Computed values

Nb on Al's site in InAl3P4 [P-43m] (an ordered alloy) was studied in r2SCAN (remark: the spin is unsure), where its local moment on the Nb atom (charge -1, in its PAW sphere) equals 1.59 μB. Within LAK on r2SCAN geometries, an In atom (bonded to 5 O; 2.71 Å from the defect) at interstitial H (charge +1; as a hydroxyl; nearest metals In at 2.6 Å, In at 2.7 Å, In at 2.7 Å, In at 2.9 Å and In at 2.9 Å) in glassy In2O3 (remark: such values missed their lab check, which had only other elements; a learned potential made the glass) is found to have a quadrupole coupling C_Q of ¹¹⁵In of 158 MHz. the sixth transition state in the aqueous cleavage of the Si-N bond of Si(NH2)2(OH)-NHSiH3 (a cluster model of silicon nitride) by OH⁻ (4 further explicit waters, etchant at 1 mol/L, associative path; at this point: Si-N breaks) was studied in ωB97M-V/SMD//B3LYP-D4, where its Si-N Wiberg bond order (bond to the leaving group) equals 0.23, its intrinsic atomic orbital charge on the central Si equals 1.73 e and its intrinsic atomic orbital charge on the leaving N equals -0.96 e. H_i migration in Ti5Si3 [P6_3/mcm] was studied in r2SCAN+rVV10 on rescaled r2SCAN geometries (remark: not checked against measurements), where its migration barrier for diffusion in three dimensions (without zero-point energy) equals 1.52 eV and its migration barrier for diffusion in three dimensions (with zero-point energy from r2SCAN) equals 1.56 eV. Within r2SCAN+rVV10, the band of the C-H stretch of CH bonded to two C and Hf (4 modes per cell) at the reacting site after the step O-H* + Hf(MeCp)2Me(OMe) → O-Hf(MeCp)Me(OMe)* + MeCpH on α-cristobalite SiO2(101) with 4.9 single silanols per nm² (1.6 nm² cell) (remark: such values missed their lab check in r2SCAN+rVV10; the product may have lower forms) is found to have a harmonic wavenumber of the band's lowest mode of 3194 cm-1 and a harmonic wavenumber of the band's highest mode of 3222 cm-1. Within LAK on r2SCAN geometries, a Ga atom (bonded to 5 O; 3.90 Å from the defect) at interstitial H (charge -1; as H on metal; nearest metals Ga at 1.6 Å, Zn at 1.8 Å, Zn at 3.0 Å, Ga at 3.4 Å and Ga at 3.4 Å) in amorphous Ga-Zn oxide (Ga:Zn = 2:1) (remark: such values missed their lab check; a learned potential made the glass; usually not the lowest form at this charge) is found to have a quadrupole coupling C_Q of ⁷¹Ga of 23.8 MHz. Within BEEF-vdW on rev-vdW-DF2 geometries, an ordered monolayer of the amine C8H19N (R-NH2 → RNH2*, R = octyl) on pristine (110) facet of Ta (grafting density 5.21 molecules/nm², 2 per simulation cell) (remark: this kind of calculation missed its lab check; such changes were mostly too negative) is found to have a change in work function on coating of -3.05 eV. the bond scission of adsorbed Ni(CO)4 that gives Ni(CO)3* and CO* on the Al-terminated (10-11) surface of Ni2Al3 was studied in r2SCAN+rVV10//rev-vdW-DF2 (remark: this method puts whole depositions too far uphill; a bond is so stretched that an adsorbate may be little more than its pieces), where its reaction energy (each species adsorbed separately) equals -0.89 eV. Within r2SCAN+rVV10, the reaction O-Si(OEt)3* + H2O → O-Si(OH)(OEt)2* + EtOH (co-reactant's ligand exchange; following O-H* + Si(OEt)4 → O-Si(OEt)3* + EtOH; the grafted Si is bonded to one O of the surface) on hydroxylated α-Al2O3(0001), with 15.3 bridging OH per nm² (1.37 nm² cell) (remark: this method missed its lab check on barriers) is found to have an activation barrier (from the adsorbed state) of 1.55 eV, a transition-state energy (relative to the separated reactants) of 0.88 eV and a reverse barrier (from the adsorbed products) of 1.44 eV. N2H4* → NH2NH* + H* on Ir(211) precovered with 12.8 F/nm² (1.09 nm² surface supercell) was studied in RPBE//rev-vdW-DF2 (remark: the layer rearranges into a higher form than its reference, and a lower one may exist), where its activation barrier from the adsorbed reactant equals 1.75 eV. Within RPBE, C diffusion along the coincidence interface of Ir(111) with Ti-terminated TiN(111) (matched at 16:13 surface cells, rotated by 13.9°, TiN strained by 0.8% and 0.8%) (remark: the same calculation in r2SCAN missed its lab check; an idealized interface; metastable, as the host can rebuild around the defect) is found to have an activation energy including any defect formation (along [-101]) of 2.50 eV, an activation energy including any defect formation (along [1-21]) of 2.50 eV, an activation energy in the easiest direction minus the bulk's of 1.01 eV and an activation energy in the easiest direction minus the bulk's, plus the segregation energy of -0.99 eV. Within RPBE//r2SCAN+rVV10, the reaction N2H4(g) → N2H3* + H* (dissociative adsorption; N2H3 goes to the In atom and H to the N atom) at two top atoms that face each other across a trough (bare In and bare N) on clean InN (10-10) facet (surface cell area 1.61 nm²) (remark: r2SCAN+rVV10 missed its lab check on barriers) is found to have an activation barrier (from the adsorbed state) of 0.14 eV, a transition-state energy (relative to the separated reactants) of -0.89 eV and a reverse barrier of 0.66 eV. the reaction Si3H8* + I* → SiH3SiH2SiH2* + HI* on Si-terminated tetragonal MoSi2(112) precovered with 5.6 I per nm² (1.24 nm² cell) was studied in harmonic transition-state theory on rev-vdW-DF2 (remark: this method missed its lab check on clean surfaces' barriers; the surface itself rearranges; the layer rearranges into a higher form than its reference, and a lower one may exist; the barrier may be far too high, as the path may not begin at the reactant's lowest pose; the search may have missed a lower arrangement of the layer), where its log10 of the forward rate constant in s⁻¹ (200 °C, per site at unit coverages) equals -1.2, its log10 of the forward rate constant in s⁻¹ (300 °C, per site at unit coverages) equals 1.2, its log10 of the forward rate constant in s⁻¹ (400 °C, per site at unit coverages) equals 2.8 and its log10 of the backward rate constant in s⁻¹ (300 °C, per site at unit coverages) equals 5.2. the reaction Rh(C2H4)2(acac)(g) + 43/6 O3(g) → Rh(s) + 7 CO2(g) + 2 CO(g) + 15/2 H2O(g) (acac: acetylacetonate) was studied in r2SCAN+rVV10//rev-vdW-DF2 (remark: this method missed its lab check, putting depositions too far uphill), where its electronic reaction energy equals -55.07 eV, its reaction free energy with each gas at 1 bar (200 °C) equals -60.61 eV, its reaction free energy with each gas at 1 bar (300 °C) equals -61.79 eV and its reaction free energy with each gas at 1 bar (400 °C) equals -62.95 eV. the reaction Al(N(CH3)2)3* → Al(N(CH3)2)2* + N(CH3)2* on Al-terminated RuAl(100) precovered with 16.1 O per nm² (1.61 nm² cell) was studied in optB88-vdW//rev-vdW-DF2 (remark: the same calculation in rev-vdW-DF2 missed its lab check on clean surfaces' barriers; the surface itself rearranges; counts from the reactant's rearranged layer; the top may be too high, as its layer is in a higher form than the reactant's; may include a further rebuilding of the surface; only an estimate, as no saddle converged), where its energy of the transition state less that on the clean surface, both relative to the gas equals 0.39 eV. the reaction 4 W(s) + B2H6(g) → 2 W2B(s) + 3 H2(g) was studied in r2SCAN+rVV10//rev-vdW-DF2 (remark: not checked against measurements), where its electronic reaction energy equals -1.57 eV, its reaction free energy with each gas at 1 bar (200 °C) equals -2.99 eV, its reaction free energy with each gas at 1 bar (300 °C) equals -3.21 eV and its reaction free energy with each gas at 1 bar (400 °C) equals -3.43 eV. aqueous F⁻-assisted H2O2 oxidation of the Si-Si bond of SiH2(OH)-SiH3, a cluster model for silicon (nonconcerted oxidation, 3 additional explicit H₂O, 1 M preformed etchant complex) was studied in B3LYP-D4/C-PCM (remark: this method missed its lab check), where its Gibbs energy rise at 25 °C (between the two points that set ωB97M-V's barrier) equals 55.4 kJ/mol. A surface Zr atom (bonded to 6 O, and to N of the adsorbate; 1.0 Å below the adsorbate-free surface's top heavy atom) beside the adsorbed product of the step O-H* + O-Hf(C5H5)(NMe2)2* → (O)2Hf(C5H5)(NMe2)* + HNMe2 (earlier: HfCp(NMe2)3 binds at O-H and loses NMe2 as HNMe2) on hydroxylated (001) face of monoclinic-phase ZrO2 bearing 7.5 bridging OH groups per square nanometer (adsorbate coverage of 0.93 per nm²) was studied in r2SCAN on r2SCAN+rVV10 geometries (remark: the product may have lower forms), where its Bader charge of Zr (ground state) equals 2.64 e and its Bader charge of Zr (with the core hole, counting its charge) equals 2.66 e. A Ga atom (bonded to 4 O; 3.76 Å from the defect) at interstitial H (charge -1; as H on metal; nearest metals Ga at 1.8 Å, In at 1.9 Å, Ga at 3.1 Å, Ga at 3.3 Å and Ga at 3.3 Å) in amorphous mixed oxide of indium, gallium and zinc in the atomic proportions 1:3:2 was studied in LAK on r2SCAN geometries (remark: such values missed their lab check; a learned potential made the glass; usually not the lowest form at this charge; includes a lasting rearrangement of the glass), where its quadrupole coupling C_Q of ⁷¹Ga equals -16.5 MHz. The reaction H(surface) + 1/2 Br2(g) → Br(surface) + 1/2 H2(g) on Ge(110):H, one H on each top Ge atom, after substituting Br for 4.4 H per nm² (surface unit cell of 1.36 nm²) was studied in HSE06//r2SCAN+rVV10 (remark: r2SCAN+rVV10 missed its lab check on metals), where its mean reaction energy (from zero up to this coverage) equals -1.14 eV. Within LAK with a full core hole on r2SCAN geometries, an O atom (of a hydroxyl; neighbours Ga at 1.88 Å (which has 4 O), In at 2.23 Å (6 O); H at 0.992 Å; 0.99 Å from the defect) at interstitial H (charge +1; as a hydroxyl; nearest metals Ga at 2.5 Å, Ga at 2.5 Å, In at 2.8 Å, In at 2.8 Å and Ga at 3.2 Å) in glassy InGaZnO4 (1 eV line broadening, absolute energy scale set by the measured peak of ZnO) (remark: not checked against measurements; a learned potential made the glass; includes a lasting rearrangement of the glass) is found to have a peak cross-section of the O K-edge absorption (1st of 3 peaks) of 0.72 Mb, a peak cross-section of the O K-edge absorption (2nd of 3 peaks) of 1.43 Mb and a peak cross-section of the O K-edge absorption (3rd of 3 peaks) of 0.44 Mb. Within r2SCAN+rVV10 on rescaled r2SCAN geometries, B_i in Nb [Im-3m] (lowest-energy site, B coordinated by 6 Nb, relative to α-rhombohedral B) (remark: the same calculation in r2SCAN missed its lab check on heats of solution) is found to have a solution energy (without zero-point energy) of -0.03 eV. An O atom (bonded to 1 In and 2 Ga; 3.46 Å from the defect) at an O vacancy with one H 3.2 Å away (charge -1; as H on metal; the missing O was bonded to 3 In and 1 Ga; the metals nearest to the vacant site are Ga at 1.7 Å, In at 1.8 Å, In at 2.5 Å, Ga at 3.6 Å and Ga at 3.7 Å) in amorphous In-Ga oxide (In:Ga = 1:1) was studied in r2SCAN (remark: such values missed their lab check; a learned potential made the glass; metals trap two of the electrons, and in HSE06 such forms are almost never as stable as charge +1), where its quadrupole coupling C_Q of ¹⁷O equals 4.70 MHz and its field-gradient asymmetry η equals 0.15. an additional Cl atom in a-Ti35Al15N50 (in one cell, at the most stable site, with nearby atoms Ti 2.39, Ti 2.47, Ti 2.52, Al 2.71, N 2.72, Ti 2.90, Ti 2.95 Å away, without zero-point energy) was studied in RPBE on rescaled r2SCAN geometries (remark: not checked against measurements; a most stable site has a host atom moved to another place, and a lower one may have been missed; a learned potential made the glass), where its solution energy at the most stable site (per atom, from Cl2 gas) equals -0.59 eV. the Sn–O bond-breaking reaction in the etching of SnO2 by aqueous HF2⁻ with NH4⁺, modeled by the Sn(OH)3-OSn(OH)3 cluster (route starting with metal binding of the new group, in 1 M pre-associated etchant with 3 extra explicit solvent waters) was studied in PBE0-D3(BJ)/SMD//B3LYP-D4 (remark: this method missed its lab check; includes the metal's uptake of water; the metal may hold too few waters; forms with a further bridge, which can be much lower, were left out), where its Gibbs energy of the product complex relative to the separated reactants (25 °C) equals -102.2 kJ/mol. Within r2SCAN+rVV10 on r2SCAN geometries, interstitial Ag in a bond-switching model of normal-density amorphous SiO2 (q = +1, midgap Fermi level, mean over the most stable site in each supercell) (remark: not checked against measurements; the glass is a bond-switching model) is found to have a solution energy (against bulk Ag) of 1.58 eV and a solution energy (against a free Ag atom) of -1.59 eV. InP (F-43m) with F on 3.12% of the P sites (6.1×10²⁰ cm⁻³) (periodic array of neutral dopants, at the undoped r2SCAN+rVV10 lattice, site symmetry mm2, no spin-orbit coupling) was studied in LAK on r2SCAN geometries (remark: not checked against measurements; another form is close in energy, and other methods may prefer it; other states lie between the host-like edges), where its calculated change in the band gap on doping (between the host-like band edges) equals 0.174 eV. gaseous RhH(SiHCl2)(hfac)(CO)2 (hfac: hexafluoroacetylacetonate) was studied in ωB97X-D3(BJ), where its dipole moment equals 0.51 D. Within r2SCAN ΔSCF, an Al atom (bonded to 1 O at 1.90 Å and 7 Ti at 2.61 to 3.11 Å; 3.2 Å from the defect's centre; in the electrode's outer plane) at Al on Hf's site (2.9 Å into the amorphous HfO2 from the electrode's outer plane) in a stack of Ti3AlC(001)–amorphous HfO2–Ti3AlC(001) junction (remark: atoms' shifts narrowly missed their lab check; one small model of the interface; includes a wider rearrangement of the stack; the stack's own moments are left out; the frozen core made Al's shifts 12% off in test molecules) is found to have a core-level Al 2p binding-energy shift (relative to the same atom without the defect) of 0.89 eV. Substitutional In on the B site at the B-core 90° Shockley partial in BAs [F-43m] (Burgers vector 1/6⟨112⟩, line along ⟨110⟩, glide plane (111), core structure: glide set, with the double-period reconstruction, one defect per 13.5 Å of line) was studied in HSE06 on r2SCAN geometries (remark: not checked against measurements), where its most stable charge state (at the core, Fermi level at mid-gap) equals 0.00 e, its most stable charge state (in the bulk, Fermi level at mid-gap) equals 0.00 e and its transition level above the bulk valence band (+1/0, at the core) equals 0.21 eV. A Ga atom (bonded to 6 O; to 5 O without the defect; 3.90 Å from the defect) at interstitial H (charge -1; as H on metal; nearest metals Ga at 1.5 Å, Ga at 2.2 Å, Ga at 2.7 Å, Ga at 2.8 Å and Ga at 2.9 Å) in amorphous Ga2O3 was studied in HSE06 on r2SCAN geometries (remark: such values missed their lab check; a learned potential made the glass; usually not the lowest form at this charge), where its quadrupole coupling C_Q of ⁷¹Ga equals -10.9 MHz. The B_Mg–B_Mg complex in rock salt MgO (charge 0, atom: B with 3 O at 1.49 to 1.62 Å, 1 B at 1.61 Å and 3 Mg at 2.47 to 2.51 Å, part of the defect) was studied in r2SCAN ΔSCF (remark: such values missed their lab check, which had only other elements), where its core-level B 1s binding-energy shift (relative to B on Mg's site at charge +1) equals -3.33 eV, its initial-state part of the B 1s shift (relative to B on Mg's site at charge +1) equals -2.91 eV and its final-state (screening) part of the B 1s shift (relative to B on Mg's site at charge +1) equals -0.42 eV.